Simulation summary

According to DFT-HSE06, Sr at the Hf position next to W at the Hf position in monoclinic hafnium oxide (#14) (charge -2, spin 1, about C1 symmetry, nucleus: O with 1 W at 1.97 Å, 1 Hf at 2.00 Å and 1 Sr at 2.43 Å, 1.97 Å from the atom with the most spin) has an isotropic ¹⁷O hyperfine coupling a of 0.96 MHz, an axial ¹⁷O hyperfine coupling b (A∥ = a + 2b) of -2.80 MHz, a quadrupole coupling eQVzz/h of ¹⁷O of -3.06 MHz, a field-gradient asymmetry η of 0.58, a net spin on the atom (in its Voronoi cell) of 0.070 electrons and a net p spin on the atom (in its PAW sphere) of 0.019 electrons. According to r2SCAN on HSE06 geometries, C at the O position next to K at an interstitial site in α-quartz silica (charge +1, spin 1, about C1 symmetry, nucleus: O with 2 Si at 1.61 to 1.62 Å, 2.77 Å from the atom with the most spin) (remark: in a test radical the isotropic part was over 25% off the all-electron value) has an isotropic ¹⁷O hyperfine coupling a of -2.48 MHz and an axial ¹⁷O hyperfine coupling b (A∥ = a + 2b) of -2.85 MHz. At the PBEsol on HSE06 geometries level, Li at the Mg position next to the O vacancy in magnesium oxide (MgO) (charge 0, spin 1/2, about C4v symmetry, nucleus: O with 6 Mg at 2.09 to 2.11 Å, 4.66 Å from the atom with the most spin, mean of 4 alike) shows an isotropic ¹⁷O hyperfine coupling a of -2.12 MHz, an axial ¹⁷O hyperfine coupling b (A∥ = a + 2b) of -0.16 MHz, a quadrupole coupling eQVzz/h of ¹⁷O of -0.05 MHz and a net spin on the atom (in its Voronoi cell) of 0.001 electrons. According to DD-PBE0 on HSE06 geometries, Cl on O's site next to Nb on Zr's site in monoclinic ZrO2 (P21/c) (charge +1, spin 1/2, on the O site with 3 Zr at a mean 2.09 Å, about C1 symmetry, nucleus: O with 2 Zr at 2.08 to 2.10 Å and 1 Nb at 2.11 Å, 2.11 Å from the atom with the most spin) has an isotropic ¹⁷O hyperfine coupling a of 1.08 MHz, an axial ¹⁷O hyperfine coupling b (A∥ = a + 2b) of -5.23 MHz, a quadrupole coupling eQVzz/h of ¹⁷O of -2.46 MHz and a net spin on the atom (in its Voronoi cell) of 0.044 electrons. According to r2SCAN on HSE06 geometries, N on O's site next to N on O's site in HfZrO4 (Pc) (polar orthorhombic phase, Hf and Zr in alternate (001) planes, charge +3, spin 1/2, on the O site with 2 Hf and 1 Zr at a mean 2.11 Å and the O site with 2 Hf and 2 Zr at a mean 2.19 Å, about C1 symmetry, nucleus: O with 2 Zr at 1.97 to 2.15 Å and 1 Hf at 2.09 Å, 3.07 Å from the atom with the most spin) (remark: in a test radical the isotropic part was over 25% off the all-electron value) has an isotropic ¹⁷O hyperfine coupling a of -3.76 MHz and an axial ¹⁷O hyperfine coupling b (A∥ = a + 2b) of -4.36 MHz. At the DD-PBE0 on HSE06 geometries level, Ir at an interstitial site in sapphire (alumina) (charge 0, spin 1/2, about C1 symmetry, nucleus: O with 3 Al at 1.84 to 1.88 Å and 1 Ir at 2.01 Å, 2.01 Å from the atom with the most spin) (remark: this charge is never the stable one) shows an isotropic ¹⁷O hyperfine coupling a of -28.0 MHz, an axial ¹⁷O hyperfine coupling b (A∥ = a + 2b) of -10.7 MHz, a quadrupole coupling eQVzz/h of ¹⁷O of -3.97 MHz and a net spin on the atom (in its Voronoi cell) of 0.055 electrons. According to PBEsol on HSE06 geometries, Co on Hf's site in HfSiO4 (I41/amd) (charge -2, spin 3/2, about Cs symmetry, nucleus: O with 1 Si at 1.61 Å, 1 Hf at 2.16 Å and 1 Co at 2.19 Å, 2.19 Å from the atom with the most spin) has an isotropic ¹⁷O hyperfine coupling a of -13.4 MHz, an axial ¹⁷O hyperfine coupling b (A∥ = a + 2b) of -2.00 MHz and a net spin on the atom (in its Voronoi cell) of 0.030 electrons. According to PBEsol on HSE06 geometries, Al at the Ga position next to Be at the Ga position in monoclinic gallium oxide (charge 0, spin 1/2, on the Ga site with 4 O at a mean 1.84 Å and the Ga site with 6 O at a mean 2.00 Å, about C1 symmetry, nucleus: O with 1 Be at 1.60 Å and 2 Ga at 1.83 to 1.94 Å, 2.7 Å from the atom with the most spin, the lower in isotropic coupling's size of 2 such) has an isotropic ¹⁷O hyperfine coupling a of -3.77 MHz, an axial ¹⁷O hyperfine coupling b (A∥ = a + 2b) of -11.4 MHz, a quadrupole coupling eQVzz/h of ¹⁷O of 4.58 MHz and a net spin on the atom (in its Voronoi cell) of 0.072 electrons. According to r2SCAN on HSE06 geometries, Os on Ti's site in rutile TiO2 (P42/mnm) (charge +1, spin 3/2, about D2h symmetry, nucleus: O with 3 Ti at 1.89 to 2.01 Å, 4.61 Å from the atom with the most spin, mean of 4 alike) (remark: in a test radical the isotropic part was over 25% off the all-electron value) has an isotropic ¹⁷O hyperfine coupling a of -0.28 MHz and an axial ¹⁷O hyperfine coupling b (A∥ = a + 2b) of -0.20 MHz.